Computed values

Calculations on a (100)-oriented surface of Sr5 Zn2 (C2/c) (thickness t = 9.1 Å) with r2SCAN yield an E_surf of 0.4 J/m2. Calculations on a (10-10)-oriented surface of Au1 Cu2 Sn3 (P-3m1) (thickness t = 10.9 Å) with HSE12s (remark: doubtful: it includes the strain energy of another functional's geometry) yield an E_surf of 0.8 J/m2. Calculations on a (100)-oriented surface of Cu1 Mg2 Sc1 (I4/mmm) (thickness t = 11.1 Å) with PET-OMat-S (machine-learned potential) yield an E_surf of 1.0 J/m2. Calculations on a (110)-oriented surface of Co1 Fe3 Pt4 (P4/mmm) (thickness t = 9.5 Å) with EAM (force field) yield an E_surf of 2.7 J/m2. With PET-MAD-S 1.6 (machine-learned potential), we obtain for the (110) surface of Pt3AgGa2 (P4/mmm) (4.0 Å film) an E_surf of 1.3 J/m2. With HSE06, we obtain for a (10-11)-oriented surface of Cu2 Mg1 Zn4 (R-3m) (thickness t = 10.8 Å) (remark: doubtful: it includes the strain energy of another functional's geometry) an E_surf of 0.9 J/m2. Calculations on a (001)-oriented surface of Ga6 Ti5 V1 (Immm) (thickness t = 11.7 Å) with r2SCAN yield an E_surf of 1.5 J/m2. Calculations on the (010) surface of AgMnO2 (C2/m) (8.6 Å film) with HSE06 (remark: not the ground state) yield an E_surf of 1.0 J/m2. Calculations on a (100)-oriented surface of Au1 Sn1 (Pnma) (thickness t = 4.3 Å) with r2SCAN+rVV10 yield an E_surf of 0.8 J/m2. Calculations on a (11-20)-oriented surface of C3 O1 Ti4 (R-3m) (thickness t = 6.1 Å) with r2SCAN yield an E_surf of 3.3 J/m2. Calculations on a (0001)-oriented surface of hexagonal Ni3In (thickness t = 4.2 Å) with r2SCAN yield an E_surf of 1.5 J/m2. Calculations on a (100)-oriented surface of Pd7 Pt3 (C2/m) (thickness t = 13.7 Å) with LDA (remark: doubtful: it includes the strain energy of another functional's geometry) yield an E_surf of 2.5 J/m2. Calculations on a (100)-oriented surface of Ca1 Ge1 Ir2 Si1 (P4/nmm) (thickness t = 6.2 Å) with HSE06 (remark: doubtful: it includes the strain energy of another functional's geometry) yield an E_surf of 1.4 J/m2. Calculations on a (100)-oriented surface of Ca1 Mg1 P1 (I4/mmm) (thickness t = 4.1 Å) with LDA yield an E_surf of 0.9 J/m2. With r2SCAN+SOC, we obtain for a (010)-oriented surface of Au1 Ca1 Sr2 (Pnma) (thickness t = 20.6 Å) (remark: doubtful: it includes the strain energy of another functional's geometry) an E_surf of 0.4 J/m2. Calculations on a (11-20)-oriented surface of Mg1 Pb1 Se3 Sn1 (P3m1) (thickness t = 10.3 Å) with LDA (remark: doubtful: it includes the strain energy of another functional's geometry) yield an E_surf of 0.6 J/m2. Calculations on a (10-10)-oriented surface of Al2 Mo3 Ti3 (R32) (thickness t = 8.1 Å) with SevenNet-0 (machine-learned potential) yield an E_surf of 2.1 J/m2. Calculations on the (10-10) surface of TaMoAs2 (P-3m1) (5.7 Å film) with MACE-MPA-0 (machine-learned potential) yield an E_surf of 1.1 J/m2. Calculations on the (11-20) surface of Pb4SSe2Te (R3m) (4.3 Å film) with HSE06 yield an E_surf of 0.2 J/m2. Calculations on a (110)-oriented surface of Al1 Pd2 Sb1 Ti2 (I-42d) (thickness t = 8.5 Å) with r2SCAN yield an E_surf of 1.8 J/m2. With r2SCAN+SOC, we obtain for a (100)-oriented surface of N3 W1 Y1 (Ama2) (thickness t = 5.6 Å) (remark: doubtful: it includes the strain energy of another functional's geometry) an E_surf of 1.6 J/m2. Calculations on a (11-20)-oriented surface of Cs1 S2 Yb1 (R-3m) (thickness t = 5.9 Å) with MS2 (remark: doubtful: it includes the strain energy of another functional's geometry) yield an E_surf of 0.6 J/m2. With PBEsol, we obtain for a (10-10)-oriented surface of Cu1 Ni1 Sr2 (P63/mmc) (thickness t = 7.2 Å) an E_surf of 0.8 J/m2. Calculations on a (11-20)-oriented surface of Au1 C2 Li1 (P-6m2) (thickness t = 5.6 Å) with PBEsol yield an E_surf of 0.3 J/m2.